DFT results

amorphous InGaZnO4 of low density (4.75 g/cm³), O atom (bonded to 2 Ga and 1 Zn; 3.13 Å from the defect) at an O vacancy (charge 0; the missing O was bonded to 2 In and 1 Ga; nearest metals Ga at 1.9 Å, In at 1.9 Å, In at 2.4 Å, Zn at 3.3 Å and Zn at 3.4 Å) by HSE06 on r²SCAN geometries (remark: such values missed their lab check; a learned potential made the glass; the structure isn't a minimum in HSE06) => ¹⁷O NMR quadrupolar coupling parameter C_Q 5.93 MHz